{"formula": "Mg₁₂Zn₂In₃Ga", "sg": "P-6", "case": "+2% biaxial strain in the (10-10) plane", "xc": "AM05", "near-Fermi-level density of states (DOS, window half-width ≈ 0.4 eV) [states/eV per atom]": 0.400}